{"formula": "low cristobalite (silicon dioxide)", "xc": "Vashishta (force field)", "relative energy E_rel (reference: P6522 structure) [meV per atom]": -44.09}